Calculated properties

rhombohedral GdCuO2 (space group #166) by r2SCAN → average spin moment m_s per Gd site including the moments it induces 7 μB